Simulation summary

Within r2SCAN with a full core hole, an O atom (neighbours Ga at 1.87 Å (which has 5 O), Zn at 1.97 Å (4 O), In at 2.18 Å (6 O), In at 2.49 Å (6 O)) in a-In–Ga–Zn–O with cation ratio In:Ga:Zn = 2:1:3 (pristine, quenched model 6, 1 eV broadening, energies calibrated against the measured ZnO peak) (remark: such values missed their lab check; a learned potential made the glass) is found to have an E$_{peak}$ (O K-edge XAS, peak 5 of 5) of 546.1 eV.